Simulation summary

When the gas-phase dissociative ionization e⁻ + PMe2(SiMe3) → PMe(SiMe3)⁺ (rearranged) + CH3 + 2 e⁻ is calculated with B2GP-PLYP-D3(BJ)//ωB97X-D3(BJ) (remark: not checked against measurements), the thermochemical reaction threshold ΔE(0 K) is 9.97 eV.
When the gas-phase ion-pair formation e⁻ + GaCl(NMe2)2 → GaCl(NMe2)⁻ + NMe2⁺ (rearranged) + e⁻ is calculated with PBE0-D3(BJ)//ωB97X-D3(BJ) (remark: not checked against measurements), the thermochemical reaction threshold ΔE(0 K) is 6.56 eV.
When the gas-phase dissociative electron attachment e⁻ + Mg(OH)(dmap) → Mg(OH) + dmap⁻ (dmap: 1-dimethylamino-2-propoxo) is calculated with ωB97M-V//ωB97X-D3(BJ) (remark: not checked against measurements), the thermochemical reaction threshold ΔE(0 K) is 3.11 eV.
We ran B2GP-PLYP-D3(BJ)//ωB97X-D3(BJ) on the gas-phase dissociative ionization MoCl5(thf) + e⁻ → MoCl5 + C4H8O⁺ + 2 e⁻ (thf: tetrahydrofuran) (remark: not checked against measurements) and found that its thermochemical reaction threshold ΔE(0 K) is 10.30 eV.
When electron-impact cracking of TeH(NiPr2) gas to Te(NiPr2)⁺ + H + 2e⁻ is calculated with PBE0-D3(BJ)//ωB97X-D3(BJ) (remark: not checked against measurements; a ground state's spin is unsure), the thermochemical reaction threshold ΔE(0 K) is 9.46 eV.
We ran r2SCAN-D4//ωB97X-D3(BJ) on the gas-phase dissociative electron attachment e⁻ + VCl3(NHtBu) → VCl2(NHtBu)⁻ (rearranged) + Cl (remark: not checked against measurements) and found that its thermochemical reaction threshold ΔE(0 K) is 2.09 eV.
We ran PBE0-D3(BJ)//ωB97X-D3(BJ) on the gas-phase dissociative electron attachment e⁻ + Ti(OMe)4(AsH3) → Ti(OMe)4⁻ + AsH3 (remark: not checked against measurements) and found that its thermochemical reaction threshold ΔE(0 K) is -0.20 eV.
We ran PBE0-D3(BJ)//ωB97X-D3(BJ) on the gas-phase ion-pair formation e⁻ + TeMe(NEt2) → Te(NEt2)⁺ + CH3⁻ + e⁻ (remark: not checked against measurements; a ground state's spin is unsure) and found that its thermochemical reaction threshold ΔE(0 K) is 9.35 eV.